DFT results

Hf2MgLuO5N in P21 | r2SCANh | formation enthalpy: -3.24 eV per atom
Ag2Mo3Si5 in P4/nmm | r2SCAN | formation enthalpy: -0.25 eV per atom
VTaGe2 in P21/m | r2SCAN | formation enthalpy: -0.11 eV per atom
Hf2CO2 in Pmn21 | r2SCAN+rVV10 | formation enthalpy: -2.70 eV per atom
MoTiLaSrO6 in Pmmm | r2SCAN | formation enthalpy: -3.11 eV per atom
TiCa3O5 in Immm, nonmagnetic calculation | r2SCAN | formation enthalpy: -3.23 eV per atom
Al2WO6 in P-31m | HSE06 | formation enthalpy: -2.63 eV per atom
Be4HgSe5 in I-4 | r2SCAN+rVV10 | formation enthalpy: -0.77 eV per atom
Hf3ScN5 in R-3m | r2SCAN | formation enthalpy: -1.90 eV per atom
TiGeNbTe4 in P-1 | r2SCAN+rVV10 | formation enthalpy: -0.60 eV per atom
WV2O7 in Imm2 | r2SCAN+U+rVV10 | formation enthalpy: -2.30 eV per atom
VAlO3 in C2/c | r2SCAN+U | formation enthalpy: -2.94 eV per atom